Computed values

At the harmonic transition-state theory on r2SCAN+rVV10//rev-vdW-DF2 level, the reaction SiH3Cl* → SiH2Cl* + H* on Ni-terminated δ-Ni2Si(100) (axes b < a < c) precovered with 5.7 CO per nm² (surface cell area 1.05 nm²) (remark: the same calculation in rev-vdW-DF2 missed its lab check on clean surfaces' barriers; the layer rearranges into a higher form than its reference, and a lower one may exist) shows a log10(k_rev/s⁻¹) at 300 °C, per site at unit coverages of 12.2 and a log₁₀ of the reaction probability per gas-surface collision at 300 °C, without blocking by the layer of 0.0.
According to harmonic transition-state theory on RPBE//rev-vdW-DF2, HCHO(ads) → HCO(ads) + H(ads) on Mo(110) at an O precoverage of 10.7 nm⁻² (surface cell area 1.12 nm²) (remark: the layer rearranges into a lower form than its reference; the layer has a lower arrangement that the search missed) has a log10(k_rev/s⁻¹) at 300 °C, per site at unit coverages of 4.3.
According to harmonic transition-state theory on optB88-vdW//rev-vdW-DF2, the elementary reaction SiH2I2* → SiH2I* + I* on Si-terminated WSi2(112) (tetragonal phase) at a preadsorbed Si coverage of 14.5 nm⁻² (surface cell area 1.24 nm²) (remark: the same calculation in rev-vdW-DF2 missed its lab check on clean surfaces' barriers; an adsorbed state may be short-lived; the barrier may be far too high, as the path may not begin at the reactant's lowest pose; the search may have missed a lower arrangement of the layer) has a log10(k_rev/s⁻¹) at 300 °C, per site at unit coverages of -2.0.
According to harmonic transition-state theory on optB88-vdW//rev-vdW-DF2, the reaction Ir(CH2CHCHCH2)(Cp)* + O* → Ir(cyclo[CCHCHCHCH])(CH2CHCHCH2)* + OH* on Ir(100) (remark: the same calculation in rev-vdW-DF2 missed its lab check on barriers; an adsorbate's ring lies on the surface, and has nearly left its metal) has a log10(k_rev/s⁻¹) at 300 °C, per site at unit coverages of -23.5.
According to harmonic transition-state theory on RPBE//rev-vdW-DF2, the reaction Rh(cod)(Cp)* + O* → Rh(cyclo[CCH2CH2CHCHCH2CH2CH])(Cp)* + OH* on Rh(100) (cod: 1,5-cyclooctadiene) (remark: an adsorbate's ring lies on the surface, and has nearly left its metal) has a log10(k_rev/s⁻¹) at 300 °C, per site at unit coverages of -8.0.
According to harmonic transition-state theory on optB88-vdW//rev-vdW-DF2, the reaction Ru(EtCp)2* → Ru(cyclo[C(CHCH3)CHCHCHCH])(EtCp)* + H* on Ru(0001) (remark: the same calculation in rev-vdW-DF2 missed its lab check on barriers; an adsorbate's ring lies on the surface, and has nearly left its metal) has a log10(k_rev/s⁻¹) at 300 °C, per site at unit coverages of -7.4.
According to harmonic transition-state theory on RPBE//rev-vdW-DF2, the reaction CH3* → CH2* + H* on Si-terminated Mo3Si(110) precovered with 7.4 CH3 per nm² (1.35 nm² cell) (remark: the layer rearranges into a lower form than its reference; the layer has a lower arrangement that the search missed; the barrier may be too high, as the path starts above the reactants' lowest state) has a log10(k_rev/s⁻¹) at 300 °C, per site at unit coverages of 6.5.
At the harmonic transition-state theory on rev-vdW-DF2 level, the reaction Ni(EtCp)2* → Ni(cyclo[C(CHCH3)CHCHCHCH])(EtCp)* + H* on Ni(111) (remark: this method missed its lab check on barriers; an adsorbate's ring lies on the surface, and has nearly left its metal) shows a log10(k_rev/s⁻¹) at 300 °C, per site at unit coverages of -5.6.
At the harmonic transition-state theory on rev-vdW-DF2 level, the splitting of surface-bound SiH3Cl into adsorbed SiH3 and one chlorine adatom on the silicon-terminated (10-12) face of NbSi2 precovered with 5.2 iodine atoms per square nanometer (surface cell area 1.53 nm²) (remark: this method missed its lab check on clean surfaces' barriers; the layer rearranges into a higher form than its reference, and a lower one may exist; an adsorbed state may be short-lived; the saddle has no imaginary mode on a rigid slab; the surface itself rearranges) shows a log10(k_rev/s⁻¹) at 300 °C, per site at unit coverages of 3.5.
At the harmonic transition-state theory on RPBE//rev-vdW-DF2 level, the W(CO)5* fragmentation step giving W(CO)4* + CO* on an W(110) slab (remark: a ligand is bound by another atom than usual; the barrier may be too low, as DFT didn't follow the whole path) shows a log10(k_rev/s⁻¹) at 300 °C, per site at unit coverages of 9.9.
At the harmonic transition-state theory on RPBE//rev-vdW-DF2 level, the surface reaction Si3H8* → SiH3SiH2SiH2* + H* on silicon-terminated CoSi2(111) precovered with 1.8 PF3/nm² (surface cell area 1.12 nm²) shows a log10(k_rev/s⁻¹) at 300 °C, per site at unit coverages of 1.5 and a log₁₀ of the reaction probability per gas-surface collision at 300 °C, without blocking by the layer of -13.3.
According to harmonic transition-state theory on optB88-vdW//rev-vdW-DF2, the reaction SiH3CH3* → CH3* + SiH3* on Si-terminated PtSi(011) (axes b < a < c) precovered with 5.1 F per nm² (surface cell area 1.58 nm²) (remark: the same calculation in rev-vdW-DF2 missed its lab check on clean surfaces' barriers; the surface itself rearranges; the layer rearranges into a higher form than its reference, and a lower one may exist) has a log10(k_rev/s⁻¹) at 300 °C, per site at unit coverages of -5.6.
At the harmonic transition-state theory on RPBE//rev-vdW-DF2 level, the reaction Si3H8* → SiH3SiH2* + SiH3* on Ru/Si-terminated CsCl-type RuSi(110) precovered with 2.1 tmm per nm² (0.97 nm² cell, tmm: trimethylenemethane) (remark: a bond is so stretched that an adsorbate may be little more than its pieces; the barrier may be far too high, as the path may not begin at the reactant's lowest pose; the layer rearranges into a higher form than its reference, and a lower one may exist) shows a log10(k_rev/s⁻¹) at 300 °C, per site at unit coverages of -7.1.
At the harmonic transition-state theory on RPBE//rev-vdW-DF2 level, the reaction Ni(tmeda)Cl* + AlH(CH3)2Cl* → NiH(tmeda)Cl* + Al(CH3)2Cl* on Al-terminated NiAl(100) (tmeda: tetramethylethylenediamine) (remark: the barrier may be far too high, as the path may not begin at the reactant's lowest pose; no saddle, as the path falls straight to the products) shows a log10(k_rev/s⁻¹) at 300 °C, per site at unit coverages of 2.6.
According to harmonic transition-state theory on r2SCAN+rVV10//rev-vdW-DF2, the surface reaction Al(CH3)F* → Al(CH3)* + F* on RhAl (110), Al/Rh-terminated, carrying 6.9 Al(CH3) per nm² beforehand (surface cell area 1.01 nm²) (remark: the same calculation in rev-vdW-DF2 missed its lab check on clean surfaces' barriers; the surface itself rearranges; the layer rearranges into a higher form than its reference, and a lower one may exist; the saddle has no imaginary mode on a rigid slab) has a log10(k_rev/s⁻¹) at 300 °C, per site at unit coverages of 1.1.